Computed values

monoclinic WNiRu3 (space group Cm) by vdW-DF3-opt1 => mean atomic volume 13.4 A^3/atom